Computed values

Task: estimate the PBEsol+DMFT result for orthorhombic intermetallic TiMnIr in Imma (lattice fixed to that of ZrMnIr).
Answer: long-time d-shell moment in the paramagnet (maximum over sites) 2.209 μB and largest instantaneous d-electron local moment 2.848 μB

Q: What does r2SCAN+rVV10 give for Li2MoTe4 in I-42m (remark: doubtful: the gap is so narrow that the bands may be inverted)?
A: The electron effective mass m* is 0.42 m_0.

Q: What does PET-OMAD-S (machine-learned potential) give for trigonal HgZn3S3Se in P3m1?
A: The elastic stiffness coefficient c44 is 15.82 GPa, the Poisson's ratio (Voigt–Reuss–Hill average) is 0.348, the aggregate compressional wave velocity VP is 4.138 km s⁻¹, the isotropic aggregate VS is 1.999 km s⁻¹ and the ΘD (elastic) is 241.2 K.

Q: What does HSE06+D3 give for Sb2S3 in P21/m?
A: The median of the energy distribution of optical transitions is 3.734 eV.